Computed values

When gaseous [InF3]2 is calculated with PBE0-D3(BJ), the min. d(In-F) (central atom–ligand) is 1.913 Å, the d<sub>max</sub>(In-F), center to ligand is 2.097 Å, the central In atomic charge from intrinsic atomic orbitals is 1.70 e, the net Bader charge on the In center is 2.12 e and the through-space distance between the two central atoms is 3.302 Å.